Calculated properties

Task: estimate the HSE06 result for the F interstitial (Fᵢ) in c-BN (remark: a lower state may be missing; this method missed its lab check).
Answer: highest stable charge 1 e and lowest stable charge -1 e

Q: What does HSE06 give for interstitial B in MgAl2O4 spinel in Fd-3m (remark: a lower state may be missing; this method missed its lab check)?
A: The highest stable charge is 3 e.

Q: What does r2SCAN with HSE06 band edges give for In-site Co (Co(In)) in wurtzite InN in P6₃mc (remark: a charge may not be stable; a further charge may be stable; this method missed its lab check)?
A: The highest stable charge is 2 e.

Task: estimate the DD-RSH-CAM result for the F interstitial (Fᵢ) in rhombohedral InSe (remark: a lower state may be missing; this method missed its lab check).
Answer: highest stable charge 0.00 e and lowest stable charge -1 e